{"compound": "CsI2F", "space_group": "P4/mmm", "method": "r2SCAN+rVV10", "heat of formation [eV/atom]": -1.48}
{"compound": "Mg2Li2TeO6", "space_group": "C2/m", "method": "DFT (r2SCAN)", "crystallographic density D_x [g/cm3]": 4.14, "energy relative to the most stable decomposition products [meV per atom]": 52, "cohesive energy (E_coh) [eV/atom]": 4.52}
{"compound": "rock-salt KCl", "method": "hybrid DFT (HSE06)", "net spin moment [Bohr magnetons per atom]": 0.00}
{"compound": "Rb2Ge2O5", "space_group": "R32", "system": "gap: G0W0", "method": "G0W0@r2SCAN", "calculated E_g^dir (G0W0, no excitonic effects) [eV]": 6.41}